DFT results

* Cs2CoF5 in P4/mmm: r2SCAN+U net magnetic moment 0.00 μB per atom
* ScPtC in F-43m: r2SCAN meta-GGA net magnetic moment 0.00 μB per atom
* KAuO2 in Pmmm: r2SCAN+rVV10 net magnetic moment 0.00 μB per atom
* Fe3P in I-4: DFT (PBE) net magnetic moment 1.41 μB per atom [measured: saturation moment per atom = 1.35 μB]
* chalcopyrite CdGeP2 in I-42d: HSEsol net magnetic moment 0.00 μB per atom
* MoS2Cl3 in P-1: DFT (PBE) net magnetic moment 0.00 μB per atom
* LiTlO2 in P-4m2: r2SCAN meta-GGA net magnetic moment 0.00 μB per atom
* Sr3TcO6 in P21/c: DFT (PBE) net magnetic moment 0.10 μB per atom
* LaTh2SiN5 in I4/mcm: r2SCAN meta-GGA net magnetic moment 0.00 μB per atom
* SrPdSnF in P4/nmm: r2SCAN meta-GGA net magnetic moment 0.00 μB per atom
* TaF5 in I4/mmm: r2SCAN+rVV10 net magnetic moment 0.00 μB per atom
* SrBe2F6 in P2: HSE06 hybrid DFT net magnetic moment 0.00 μB per atom
* Be4SiN4 in P-43m: DFT (PBE) net magnetic moment 0.00 μB per atom
* CrGe in Pnma: r2SCAN meta-GGA net magnetic moment 0.00 μB per atom
* RbNb(BO3)2 in R-3m: r2SCAN meta-GGA net magnetic moment 0.00 μB per atom
* VTc2Rh in Pmm2: r2SCAN meta-GGA net magnetic moment 0.00 μB per atom